Computed values

gaseous RhCp(SMe2), name: (cyclopentadienyl)(dimethyl sulfide)rhodium | ωB97M-V//ωB97X-D3(BJ) (remark: a ground state's spin is unsure) | Rh 4d share of the orbital emptied by vertical ionization: 44 % | C 2p share of the orbital emptied by vertical ionization: 34 % | Rh 5s share of the orbital emptied by vertical ionization: 12 % | S 3p share of the orbital emptied by vertical ionization: 6 % | root-mean-square radius of the orbital emptied by vertical ionization: 1.9 Å